Calculated properties

| compound | system | method | remark | result |
|---|---|---|---|---|
| aqueous cleavage of the Si-N bond of SiCl(OH)2-NHSiH3 (a cluster model of nitride with leftover Cl) by HF with H3PO4 | 3 further explicit waters, etchant at 1 mol/L, its parts already together, associative path | r2SCAN-D4/SMD//B3LYP-D4 | this method missed its lab check; the change with temperature is unreliable; ωB97M-V's Si-N barriers are far below those from measured etch rates | log₁₀(k$_{TST}$/s⁻¹) per bond (80 °C, [preassociated etchant] = 1 M) 4.5; log₁₀(k$_{TST}$/s⁻¹) per bond (160 °C, [preassociated etchant] = 1 M) 4.1 |
| the aqueous cleavage of the Al-N bond of Al(OH)2(H2O)-NHAl(OH)2(H2O) (a cluster model of AlN) by H3PO4 | 3 further explicit waters, etchant at 1 mol/L, a path on which the metal first binds the new group | ωB97M-V/SMD//B3LYP-D4 | this method missed its lab check; the metal has fewer neighbors than in many solids, so may react far more easily than its film; the metal may hold too few waters; ωB97M-V's barriers on metals are below measured ones; forms with a further bridge, which can be much lower, were left out | log10 of the reaction rate per bond in 1/s from the Eyring equation at 25 °C with 1 M etchant 2.6 |
| aqueous-phase Hf–O bond scission in the cluster model Hf(OH)$_{3}$–OAl(OH)$_{2}$(H$_{2}$O) of doped or mixed HfO$_{2}$, etchant H$_{2}$O$_{2}$ with its O–O bond unbroken | 3 further explicit waters, etchant at 1 mol/L, a path on which the metal first binds the new group | PBE0-D3(BJ)/SMD//B3LYP-D4 | this method missed its lab check; the change with temperature is unreliable; the metal has fewer neighbors than in many solids, so may react far more easily than its film; the metal may hold too few waters; ωB97M-V's barriers on metals are below measured ones; forms with a further bridge, which can be much lower, were left out | log10 of the reaction rate per bond in 1/s from the Eyring equation at 80 °C with 1 M etchant 7.0 |
| Al–O bond scission in AlF$_{2}$(H$_{2}$O)-OAl(OH)$_{2}$(H$_{2}$O), a molecular model of Al$_{2}$O$_{3}$, via acidic hydrolysis with H$_{3}$O⁺ in water | 3 further explicit waters, etchant at 1 mol/L, hydrolysis | r2SCAN-D4/SMD//B3LYP-D4 | this method missed its lab check; the change with temperature is unreliable; the metal has fewer neighbors than in many solids, so may react far more easily than its film; the metal may hold too few waters; ωB97M-V's barriers on metals are below measured ones; forms with a further bridge, which can be much lower, were left out | log10 of the reaction rate per bond in 1/s from the Eyring equation at 80 °C with 1 M etchant 7.0; log10 of the reaction rate per bond in 1/s from the Eyring equation at 160 °C with 1 M etchant 8.1 |
| the aqueous cleavage of the Si-N bond of Si(NHSiH3)2(NH2)-NH2 (a cluster model of silicon nitride) by water (helped by H3PO4) | 3 further explicit waters, etchant at 1 mol/L, associative path | ωB97M-V/C-PCM//B3LYP-D4 | this method missed its lab check; the change with temperature is unreliable; another of the molecules may react from a side branch more easily; ωB97M-V's Si-N barriers are far below those from measured etch rates | log10 of the reaction rate per bond in 1/s from the Eyring equation at 80 °C with 1 M etchant 4.2; log10 of the reaction rate per bond in 1/s from the Eyring equation at 160 °C with 1 M etchant 5.7 |
| wet-etch step in which HF in water breaks the Si-Ge bond of the SiGe cluster model Si(GeH$_{3}$)(OH)$_{2}$-GeH$_{3}$ | 1 further explicit water, etchant at 1 mol/L, associative path | r2SCAN-D4/SMD//B3LYP-D4 | this method missed its lab check; the change with temperature is unreliable; ωB97M-V's barriers for Ge and SiGe are far above those from measured etch rates | log10 of the reaction rate per bond in 1/s from the Eyring equation at 80 °C with 1 M etchant 0.8 |
| the aqueous cleavage of the Ge-O bond of GeF3-OSiH3 (a cluster model of SiGe's oxide) by HF | 3 further explicit waters, etchant at 1 mol/L, associative path | PBE0-D3(BJ)/SMD//B3LYP-D4 | this method missed its lab check; the change with temperature is unreliable | log10 of the reaction rate per bond in 1/s from the Eyring equation at 80 °C with 1 M etchant 6.7 |
| HF$_{2}$⁻-mediated Mo–O bond breaking with NH$_{4}$⁺ participation in the MoO$_{3}$ model compound MoO$_{2}$(OH)-OMoO$_{2}$OH in water | 3 further explicit waters, etchant at 1 mol/L, its parts already together, a path on which the metal first binds the new group | LC-ωPBE-D3(BJ)/SMD//B3LYP-D4 | this method missed its lab check; the change with temperature is unreliable; a lower path may exist; the metal has fewer neighbors than in many solids, so may react far more easily than its film; the metal may hold too few waters; ωB97M-V's barriers on metals are below measured ones; forms with a further bridge, which can be much lower, were left out | log₁₀(k$_{TST}$/s⁻¹) per bond (80 °C, [preassociated etchant] = 1 M) 6.6 |
| the aqueous cleavage of the Si-O bond of Si(OSiH3)2(O⁻)-OSiH3 (a cluster model of SiO2 in an alkali) by OH⁻ | 3 further explicit waters, etchant at 1 mol/L, associative path | PBE0-D3(BJ)/SMD//B3LYP-D4 | this method missed its lab check; the change with temperature is unreliable; continuum solvation is poor at so high a charge | log10 of the reaction rate per bond in 1/s from the Eyring equation at 80 °C with 1 M etchant -0.9 |
| aqueous-phase Si–N bond cleavage by H2O in the silicon nitride model cluster SiF$_{3}$-NHSiH$_{3}$ | no further explicit waters, etchant at 1 mol/L, associative path | DLPNO-CCSD(T)/CBS//B3LYP-D4 plus ωB97M-V/SMD solvation | this method missed its lab check; the change with temperature is unreliable; ωB97M-V's Si-N barriers are far below those from measured etch rates | log₁₀(k$_{TST}$/s⁻¹) per bond (pure H₂O, 80 °C) -5.1; log₁₀(k$_{TST}$/s⁻¹) per bond (pure H₂O, 160 °C) -2.7 |
| F⁻-induced Si–Si bond scission in the silicon model cluster Si(OH)$_{3}$–SiH(SiH$_{3}$)$_{2}$ in water | 3 further explicit waters, etchant at 1 mol/L, associative path | r2SCAN-D4/SMD//B3LYP-D4 | this method missed its lab check; the change with temperature is unreliable | log10 of the reaction rate per bond in 1/s from the Eyring equation at 80 °C with 1 M etchant 5.9 |
| breaking of the Si-O bond in a cluster model of SiO$_{2}$, Si(OH)F$_{2}$-OSiH$_{3}$, on reaction with OH⁻ in the aqueous phase | 6 further explicit waters, etchant at 1 mol/L, associative path | ωB97M-V/C-PCM//B3LYP-D4 | this method missed its lab check; the change with temperature is unreliable | log10 of the reaction rate per bond in 1/s from the Eyring equation at 80 °C with 1 M etchant 3.8 |
| wet-etch step in which H$_{3}$PO$_{4}$ in water breaks the Cd-S bond of the CdS cluster model Cd(OH)(H$_{2}$O)$_{2}$-SH | 3 further explicit waters, etchant at 1 mol/L, direct path with no adduct | LC-ωPBE-D3(BJ)/SMD//B3LYP-D4 | this method missed its lab check; the change with temperature is unreliable; the metal has fewer neighbors than in many solids, so may react far more easily than its film; the metal may hold too few waters; ωB97M-V's barriers on metals are below measured ones | log10 of the reaction rate per bond in 1/s from the Eyring equation at 80 °C with 1 M etchant 5.4; log10 of the reaction rate per bond in 1/s from the Eyring equation at 160 °C with 1 M etchant 7.1 |
| aqueous-phase Ge–Si bond scission by HF + H$_{3}$O⁺ in the SiGe model cluster GeH$_{2}$(SiH$_{3}$)-SiH$_{3}$ | 3 further explicit waters, etchant at 1 mol/L, its parts already together, dissociative path | PBE0-D3(BJ)/SMD//B3LYP-D4 | this method missed its lab check; the change with temperature is unreliable; ωB97M-V's barriers for Ge and SiGe are far above those from measured etch rates | log₁₀(k$_{TST}$/s⁻¹) per bond (80 °C, [preassociated etchant] = 1 M) -15.9 |
| Ge-Si bond breaking by F⁻(aq) in SiGe modeled as a GeH$_{2}$F-SiH$_{3}$ cluster | 3 further explicit waters, etchant at 1 mol/L, direct path with no adduct | PBE0-D3(BJ)/SMD//B3LYP-D4 | this method missed its lab check; the change with temperature is unreliable; ωB97M-V's barriers for Ge and SiGe are far above those from measured etch rates | log10 of the reaction rate per bond in 1/s from the Eyring equation at 80 °C with 1 M etchant -10.4 |
| the aqueous cleavage of the Si-N bond of SiF3-N(SiH3)2 (a cluster model of silicon nitride) by acid hydrolysis with H3O⁺ | 1 further explicit water, etchant at 1 mol/L, associative path | DLPNO-CCSD(T)/CBS//B3LYP-D4 plus ωB97M-V/SMD solvation | this method missed its lab check; the change with temperature is unreliable; with so few waters the barrier may be far off; ωB97M-V's Si-N barriers are far below those from measured etch rates | log10 of the reaction rate per bond in 1/s from the Eyring equation at 80 °C with 1 M etchant -2.4; log10 of the reaction rate per bond in 1/s from the Eyring equation at 160 °C with 1 M etchant -1.1 |
| rupture of the Si–N bond of Si(NH$_{2}$)(OH)$_{2}$-N(SiH$_{3}$)$_{2}$ (a molecular model of silicon nitride) by the OH⁻ anion together with the N(CH$_{3}$)$_{4}$⁺ cation in water | 3 further explicit waters, etchant at 1 mol/L, its parts already together, associative path | LC-ωPBE-D3(BJ)/SMD//B3LYP-D4 | this method missed its lab check; the change with temperature is unreliable; ωB97M-V's Si-N barriers are far below those from measured etch rates | log₁₀(k$_{TST}$/s⁻¹) per bond (80 °C, [preassociated etchant] = 1 M) 3.5 |
| wet-etch step in which HCl in water breaks the Zr-O bond of the ZrO$_{2}$ cluster model Zr(OH)F$_{2}$-OZr(OH)$_{3}$ | 3 further explicit waters, etchant at 1 mol/L, its parts already together, a path on which the metal first binds the new group | ωB97M-V/C-PCM//B3LYP-D4 | this method missed its lab check; the change with temperature is unreliable; the metal has fewer neighbors than in many solids, so may react far more easily than its film; the metal may hold too few waters; ωB97M-V's barriers on metals are below measured ones; forms with a further bridge, which can be much lower, were left out | log₁₀(k$_{TST}$/s⁻¹) per bond (80 °C, [preassociated etchant] = 1 M) 3.7 |
| the aqueous cleavage of the Si-Si bond of SiH2(SiH3)-SiH3 (a cluster model of silicon) by water | 4 further explicit waters, in pure water, direct path with no adduct | DLPNO-CCSD(T)/CBS//B3LYP-D4 plus ωB97M-V/SMD solvation | this method missed its lab check; the change with temperature is unreliable | log₁₀(k$_{TST}$/s⁻¹) per bond (pure H₂O, 80 °C) -10.5; log₁₀(k$_{TST}$/s⁻¹) per bond (pure H₂O, 160 °C) -7.8 |
| aqueous Si-N bond scission in Si(OSiH$_{3}$)(NH$_{2}$)$_{2}$-NHSiH$_{3}$, a silicon oxynitride cluster, by HF in the presence of HCl | 3 further explicit waters, etchant at 1 mol/L, its parts already together, associative path | LC-ωPBE-D3(BJ)/SMD//B3LYP-D4 | this method missed its lab check; the change with temperature is unreliable; probably overstates the barrier, as another protonated group would leave first; ωB97M-V's Si-N barriers are far below those from measured etch rates | log₁₀(k$_{TST}$/s⁻¹) per bond (80 °C, [preassociated etchant] = 1 M) 7.5 |
| the aqueous cleavage of the Si-Si bond of SiH(SiH3)F-SiH3 (a cluster model of silicon) by NH2O⁻ | 3 further explicit waters, etchant at 1 mol/L, associative path | LC-ωPBE-D3(BJ)/SMD//B3LYP-D4 | this method missed its lab check; the change with temperature is unreliable | log10 of the reaction rate per bond in 1/s from the Eyring equation at 80 °C with 1 M etchant 2.1 |
| aqueous reaction SnF$_{3}$-OSi(OH)$_{3}$ + H$_{3}$PO$_{4}$ (Sn–O cleavage, Sn silicate cluster model) | 3 further explicit waters, etchant at 1 mol/L, a path on which the metal first binds the new group | r2SCAN-D4/SMD//B3LYP-D4 | this method missed its lab check; the change with temperature is unreliable; the metal has fewer neighbors than in many solids, so may react far more easily than its film; the metal may hold too few waters; ωB97M-V's barriers on metals are below measured ones; forms with a further bridge, which can be much lower, were left out | log10 of the reaction rate per bond in 1/s from the Eyring equation at 80 °C with 1 M etchant 4.1; log10 of the reaction rate per bond in 1/s from the Eyring equation at 160 °C with 1 M etchant 5.6 |
| H$_{3}$PO$_{4}$-mediated Si–N bond cleavage in the Si(NH$_{2}$)$_{2}$(OH)-NHSiH$_{3}$ cluster model of SiN_x in water | 3 further explicit waters, etchant at 1 mol/L, associative path | PBE0-D3(BJ)/SMD//B3LYP-D4 | this method missed its lab check; the change with temperature is unreliable; probably overstates the barrier, as another protonated group would leave first; ωB97M-V's Si-N barriers are far below those from measured etch rates | log10 of the reaction rate per bond in 1/s from the Eyring equation at 80 °C with 1 M etchant 4.9; log10 of the reaction rate per bond in 1/s from the Eyring equation at 160 °C with 1 M etchant 6.2 |
| In-O bond breaking by F⁻(aq) in In$_{2}$O$_{3}$ modeled as an In(OH)F(H$_{2}$O)-OIn(OH)$_{2}$(H$_{2}$O) cluster | 3 further explicit waters, etchant at 1 mol/L, a path on which the metal first binds the new group | ωB97M-V/C-PCM//B3LYP-D4 | this method missed its lab check; the change with temperature is unreliable; the metal has fewer neighbors than in many solids, so may react far more easily than its film; the metal may hold too few waters; ωB97M-V's barriers on metals are below measured ones; forms with a further bridge, which can be much lower, were left out | log10 of the reaction rate per bond in 1/s from the Eyring equation at 80 °C with 1 M etchant 6.9 |
| Si–N bond cleavage by F⁻ in the silicon nitride cluster model SiF$_{3}$-NH$_{2}$ in aqueous solution | 3 further explicit waters, etchant at 1 mol/L, associative path | ωB97M-V/C-PCM//B3LYP-D4 | this method missed its lab check; the change with temperature is unreliable; ωB97M-V's Si-N barriers are far below those from measured etch rates | log10 of the reaction rate per bond in 1/s from the Eyring equation at 80 °C with 1 M etchant 6.6 |
| Si-H cleavage by OH⁻(aq) in Si(SiH$_{3}$)$_{3}$-H (cluster model for Si) | 2 further explicit waters, etchant at 1 mol/L, associative path | ωB97M-V/C-PCM//B3LYP-D4 | this method missed its lab check; the change with temperature is unreliable | log10 of the reaction rate per bond in 1/s from the Eyring equation at 80 °C with 1 M etchant 3.1 |
| Ge–Ge bond scission in the Ge model cluster Ge(GeH$_{3}$)(OH)$_{2}$–GeH$_{3}$ by F⁻(aq) | 6 further explicit waters, etchant at 1 mol/L, associative path | ωB97M-V/C-PCM//B3LYP-D4 | this method missed its lab check; the change with temperature is unreliable; ωB97M-V's barriers for Ge and SiGe are far above those from measured etch rates | log10 of the reaction rate per bond in 1/s from the Eyring equation at 80 °C with 1 M etchant -3.2 |
| wet-etch step in which H$_{3}$PO$_{4}$ in water breaks the Hf-O bond of the HfO$_{2}$ cluster model Hf(OH)$_{2}$F-OHf(OH)$_{3}$ | 3 further explicit waters, etchant at 1 mol/L, a path on which the metal first binds the new group | ωB97M-V/C-PCM//B3LYP-D4 | this method missed its lab check; the change with temperature is unreliable; the metal has fewer neighbors than in many solids, so may react far more easily than its film; the metal may hold too few waters; ωB97M-V's barriers on metals are below measured ones; forms with a further bridge, which can be much lower, were left out | log10 of the reaction rate per bond in 1/s from the Eyring equation at 80 °C with 1 M etchant 1.7; log10 of the reaction rate per bond in 1/s from the Eyring equation at 160 °C with 1 M etchant 3.4 |
| the aqueous oxidation of the Ge-Ge bond of GeH2(GeH3)-GeH3 (a cluster model of germanium) by HO2⁻ | 1 further explicit water, etchant at 1 mol/L, one-step oxidation | ωB97M-V/C-PCM//B3LYP-D4 | this method missed its lab check; the change with temperature is unreliable; with so few waters the barrier may be far off; ωB97M-V's barriers for Ge and SiGe are far above those from measured etch rates | log10 of the reaction rate per bond in 1/s from the Eyring equation at 80 °C with 1 M etchant -2.3 |
| wet-etch step in which HCl in water breaks the In-N bond of the InN cluster model In(OH)$_{2}$(H$_{2}$O)-NH$_{2}$ | 3 further explicit waters, etchant at 1 mol/L, its parts already together, a path on which the metal first binds the new group | LC-ωPBE-D3(BJ)/SMD//B3LYP-D4 | this method missed its lab check; the change with temperature is unreliable; the metal has fewer neighbors than in many solids, so may react far more easily than its film; the metal may hold too few waters; ωB97M-V's barriers on metals are below measured ones | log₁₀(k$_{TST}$/s⁻¹) per bond (80 °C, [preassociated etchant] = 1 M) 5.2 |
| the aqueous cleavage of the Si-C bond of SiF3-CH=CH2 (a cluster model of a low-k film, as made or after a plasma) by F⁻ | 3 further explicit waters, etchant at 1 mol/L, associative path | r2SCAN-D4/SMD//B3LYP-D4 | this method missed its lab check; the change with temperature is unreliable | log10 of the reaction rate per bond in 1/s from the Eyring equation at 80 °C with 1 M etchant -1.2 |
| Si-Si back-bond oxidation of edge SiF$_{2}$-Si on an H-saturated Si10 cluster mimicking a (100) silicon face, by H$_{2}$O$_{2}$ and NH$_{3}$ in water | 3 further explicit waters, etchant at 1 mol/L, its parts already together, multistep oxidation | LC-ωPBE-D3(BJ)/SMD//B3LYP-D4 | this method missed its lab check; the change with temperature is unreliable | log₁₀(k$_{TST}$/s⁻¹) per bond (80 °C, [preassociated etchant] = 1 M) 6.1 |